First-principles data

[r²SCAN+rVV10] Fe1 S6 V2 [C2/m] (remark: doubtful): density of states within about 0.2 eV of the Fermi level = 0.330 states/eV per atom
[MS2] Ge3 Mo2 Si3 Ti1 [C2]: density of states within about 0.2 eV of the Fermi level = 0.364 states/eV per atom